DFT results

We ran HISS on In$_{2}$Ga$_{2}$AsSb$_{3}$ (Pm, #6) and found that its calculated band gap is 0.31 eV.
When CdZn$_{7}$Se$_{2}$Te$_{6}$ (Pmm2, #25) is calculated with HSEsol, the calculated band gap is 1.77 eV.
When Ti$_{2}$Ru$_{3}$P$_{2}$ (R3m, #160) is calculated with PBEsol+U, the calculated band gap is 0.32 eV.
When sphalerite-type CdTe (pressurized to 3 GPa) is calculated with HSE06 hybrid DFT, the calculated band gap is 1.75 eV. In the lab, CdTe (F-43m) at ambient pressure shows a band gap of 1.56 eV (0 K).
When Ca$_{3}$ZnN$_{2}$O (P4/mmm, #123) is calculated with HSE06 hybrid DFT, the calculated band gap is 1.47 eV.
We ran HISS+SOC on Mg$_{4}$SnSe$_{2}$Te$_{3}$ (R3m, #160) and found that its calculated band gap is 0.44 eV.
We ran HISS on PdNi$_{2}$Al (P4/mmm, #123) (-0.5% strain applied along the [001] axis) (remark: doubtful: the cell isn't fully relaxed) and found that its calculated band gap is 0.00 eV.
We ran GFN1-xTB (tight binding) on B$_{2}$NP (Pmc2$_{1}$, #26) and found that its calculated band gap is 2.65 eV.
We ran HSE06 hybrid DFT on CaSiN2 (I-42d) and found that its calculated band gap is 5.40 eV. Experiment gives CaSiN2 (orthorhombic, Pbca) an optical gap of 4.16 eV (powder, diffuse reflection spectrum).
We ran r2SCAN meta-GGA on BaMgAsBr (P4/nmm) (+1% biaxial strain in the (110) plane) and found that its calculated band gap is 1.65 eV.
When Sb$_{2}$S$_{3}$ (P$\bar{1}$, #2) is calculated with HSE06+D3(BJ), the calculated band gap is 2.35 eV. Experiment gives Sb2S3 (orthorhombic) a band gap of 1.7 eV (0 K, approximate).
When NbAgAu3 (Cm) is calculated with r2SCAN meta-GGA, the calculated band gap is 0.00 eV.
We ran DFT (PBEsol) on ZrGe (Cmcm, #63) (-1.5% biaxial strain parallel to (001)) and found that its calculated band gap is 0.00 eV. Experimentally, unstrained ZrGe (Pnma) has a band gap of 0 eV (metallic, no gap).
When LiRuSb$_{2}$O$_{6}$ (R3, #146) (in the unit cell of LiRuBi$_{2}$O$_{6}$) is calculated with PBEsol+DMFT, the calculated band gap is 0.00 eV.
We ran SOGGA11 on Bi$_{4}$Se$_{3}$ (R$\bar{3}$m, #166) and found that its calculated band gap is 0.00 eV.
When Al$_{2}$AsSb (P3m1, #156) (-0.5% biaxial strain parallel to (0001)) is calculated with HSE06 hybrid DFT, the calculated band gap is 1.01 eV.
When Ge$_{3}$Si$_{3}$C$_{2}$ (Pmm2, #25) (pressurized to 6 GPa) is calculated with HSE06 hybrid DFT (remark: doubtful), the calculated band gap is 0.33 eV.
We ran HSE06 hybrid DFT on GaAl2BAs4 (Pm) and found that its calculated band gap is 1.48 eV.
We ran DFT (PBEsol) on Sc3GaO (P63/mmc) and found that its calculated band gap is 0.00 eV.
We ran HSE12 on epsilon-FeSi (P213) (+3% biaxial strain in the (001) plane) (remark: doubtful: the k-points may have missed a band edge, or a crossing of bands) and found that its calculated band gap is 1.89 eV. Measurements on unstrained FeSi (B20, P213) find a band gap of 0.06 eV (approximate value).
We ran HSE06 hybrid DFT on Ag$_{2}$GeTe$_{2}$Se (Cmc2$_{1}$, #36) and found that its calculated band gap is 0.62 eV.
We ran HSE06+D3(BJ) on TiPt$_{2}$S$_{3}$Se$_{3}$ (P3m1, #156) (-3% biaxial strain parallel to (0001)) (remark: doubtful) and found that its calculated band gap is 0.46 eV.
When Ni$_{2}$CuSn (I4/mmm, #139) (-2% biaxial strain parallel to (001)) is calculated with HSE06 hybrid DFT (remark: doubtful: it relaxed to a cell whose proportions differ from the given one's by over 8%), the calculated band gap is 0.00 eV.
When SrCuAgGeS3Se (P1) (at 8 GPa) is calculated with optB88-vdW, the calculated band gap is 0.66 eV.